First-principles data

Within r²SCAN, Cu₂In₃Sn₂ (space group C2/m) is found to have an a of 13.70 Å, a b of 3.256 Å, a c-axis length of 6.798 Å, a ρ_calc of 7.765 g/cm^3, a mean NN distance of 2.790 Å and a lattice angle β of the conventional cell of 91.17 degrees.

Within HLE17, KCdCrBr₆ (space group P312) (-0.5% (0001) biaxial strain) is found to have a magnetization M of 0.33 μ_B/atom.